Computed values

Formula	Symmetry	Case	Theory	Calculated minimum direct energy gap [eV]	experiment
zinc-blende AlP	F-43m	-0.75% uniaxial strain along [001]	HSE06	4.328	unstrained AlP (zincblende, F-43m): smallest direct gap 3.62 eV (298 K)